Simulation summary

| crystal | space group | system | method | remark | result |
|---|---|---|---|---|---|
| scandium indium aluminum nitride ScInAlN3 | No. 15 | (010) facet, thickness t = 4.7 Å | r²SCAN | - | average nearest-neighbor distance ⟨d_NN⟩ 2.043 Å; vertical distance between the film's topmost and bottommost nuclei 3.546 Å; closest atom–atom distance 1.906 Å |
| barium zirconium tantalum oxide Ba3ZrTa2O9 | No. 123 | point defect Zr_i^{×}, 30-atom host supercell, chemical potentials taken from the elemental phases | HSE | doubtful: it includes the strain energy of another functional's geometry | energy of formation 7.3 eV |
| Au-Sn compound AuSn4 | No. 88 | (110) facet, thickness t = 6.6 Å | r²SCAN | - | DOS near E_F (about ±0.2 eV) 0.456 states/eV per atom |
| ScCr2Ga4 | I4/mmm | (101) surface, 11.8 Å film | r2SCAN+rVV10 | doubtful: it includes the strain energy of another functional's geometry | surface energy 1.4 J m-2 |
| BaPt3Ni2 | P6/mmm | - | optB88-vdW | - | DOS near E_F (about ±0.4 eV) 1.118 states/eV per atom |
| Au-Bi compound AuBi | No. 225 | (110) facet, thickness t = 10.3 Å | r²SCAN | - | surface energy 0.6 J m-2 |
| copper indium titanium selenide Cu3InTiSe4 | No. 215 | - | GGA-PBEsol | - | m_e* 0.83 m0 |
| MnP-type iron arsenide(001) surface | No. 62 | thickness t = 5.9 Å | GGA-PBEsol | not the ground state | DOS near E_F (about ±0.2 eV) 1.082 states/eV per atom; spin polarisation in the vicinity of the Fermi level -41.25 %; largest single-site spin moment (m_max) 1.940 μB |
| HfZrCS(11-20) surface | No. 160 | thickness t = 6.7 Å | r2SCAN+rVV10 | - | surface energy 2.7 J m-2 |
| HfPt2S3Se3 | No. 156 | point defect V_Se^{×} (site 1 of 3), 36-atom host supercell, chemical potentials taken from the elemental phases | rVV10 | - | energy of formation 1.9 eV |
| L12 TiPt3 | - | point defect Pb_Pt, sublattice concentration 1/24 | r2SCAN+SOC | doubtful: it includes the strain energy of another functional's geometry | ΔE_sub 3.5 eV |
| tantalum titanium vanadium oxide Ta4TiVO12 | No. 8 | - | vdW-DF2 | - | DOS near E_F (about ±0.4 eV) 0.376 states/eV per atom; spin polarisation in the vicinity of the Fermi level 13.14 %; largest single-site spin moment (m_max) 2.304 μB |
| La3Rh9B2Ge | No. 164 | - | HSE | - | DOS near E_F (about ±0.4 eV) 0.434 states/eV per atom; Voigt–Reuss–Hill shear modulus 42.18 GPa; Hill-averaged Young's modulus 116.5 GPa; elastic stiffness c11 220.2 GPa; elastic stiffness c12 128.8 GPa; elastic stiffness c13 146.8 GPa |
| Sc2ZrTaNi8Ga4 | No. 44 | - | GGA-PBEsol | - | DOS near E_F (about ±0.4 eV) 0.617 states/eV per atom; Voigt–Reuss–Hill shear modulus 64.30 GPa; Hill-averaged Young's modulus 169.9 GPa; maximum phonon frequency at Γ (simulation cell) 284.3 1/cm; enthalpy of mixing ΔH_mix from the P-6m2 end members ScZrNi4Ga2 and ScTaNi4Ga2 0.472 meV per atom; Poisson's ratio (Hill) 0.321 |
| Ga4Al2PAs5 | No. 146 | point defect Se_As (site 2 of 3), sublattice concentration 1/20 | r2SCAN+D4 | - | ΔE_sub 0.6 eV |
| TaMn2Si | Fm-3m | (110) surface, 6.2 Å film | HISS | doubtful: it includes the strain energy of another functional's geometry | surface energy 1.0 J m-2 |
| nickel aluminum silicide Ni2AlSi3 | No. 20 | - | LDA | doubtful: it includes the strain energy of another functional's geometry | ΔE_f -0.5 eV per atom |
| MoPt2Si2Ge(010) surface | No. 26 | thickness t = 9.3 Å | HSE | - | computed band gap E_g 0.0 eV |
| NbRuP | Pnma | (001) surface, 10.7 Å film | r²SCAN | - | surface energy 2.7 J m-2 |
| In6TeS2Se3 | No. 8 | point defect V_In^{×} (site 2 of 6), 36-atom host supercell, chemical potentials taken from the elemental phases | vdW-DF3-opt1 | doubtful: it includes the strain energy of another functional's geometry | energy of formation 2.4 eV |
| ruthenium niobium oxide RuNbO4 | No. 113 | - | r2SCAN+D3(BJ) | - | cell volume per atom 11 Å³/atom |
| Ta-Pt-Al compound TaPtAl | No. 216 | - | GGA-PBEsol | - | m_e* 0.14 m0 |
| barium palladium copper phosphide Ba2PdCuP2 | No. 187 | (11-20) facet, thickness t = 6.2 Å | HSE | doubtful: it includes the strain energy of another functional's geometry | surface energy 0.8 J m-2 |
| nickel platinum fluoride Ni2PtF8 | No. 12 | (001) facet, thickness t = 4.2 Å | GGA-PBEsol | not the ground state | surface energy 0.1 J m-2 |